Computed values

Formula, Space group, Case, Functional, Remark, Result
famatinite-type Cu3AsSe4, -, [110]–[001] shear strain: +1.5%, r2SCAN+D4, -, density of states within about 0.2 eV of the Fermi level 0.243 states/eV per atom; energy relative to the unstrained cell 0.550 meV/atom; shear stress 0.555 GPa
strontium cadmium bismuth fluoride (SrCdBiF), P4/nmm, under uniaxial strain of +2% in the [110] direction, PET-OMat-S (machine-learned potential), -, volume 25.7 Å³ per atom
GaAl2PBi2, P3m1, -, r²SCAN, -, formation energy -0.07 eV per atom
calcium mercury oxide (Ca4HgO5), I4/m, -, PBEsol, -, formation energy -2.51 eV per atom
intermetallic SrCu2Al, R-3m, -, MS0, -, density of states within about 0.2 eV of the Fermi level 0.456 states/eV per atom; mean Fermi velocity 6.808 10⁵ m/s
Zr3SSe5, P3m1, P = 1 GPa, GFN1-xTB (tight binding), doubtful: it relaxed to a cell whose proportions differ from the given one's by over 8%, computed band gap 0.00 eV
lithium silver arsenide (Li2AgAs), P63/mmc, -, r²SCAN, -, formation energy -0.55 eV per atom
intermetallic MgHfIrGa, F-43m, -, vdW-DF2, -, density of states within about 0.2 eV of the Fermi level 0.502 states/eV per atom; mean Fermi velocity 4.998 10⁵ m/s
tin lead oxide (Sn5PbO8), P-1, -, r²SCAN, -, electron effective mass 1.08 electron masses
Pt2Mo-type MoNi2, Immm, -, r²SCAN, -, lattice constant a 2.596 Å; lattice constant b 3.635 Å; lattice constant c 7.638 Å; density 9.829 g/cm³; mean distance to the nearest neighbour 2.524 Å; shortest distance from Mo to its first shell of neighbours 2.524 Å
intermetallic TiPtHg, P4/nmm, -, HISS, -, volume 17.6 Å³ per atom
Cs2OsO2Br4, C2/m, -, WC, -, formation energy -1.28 eV per atom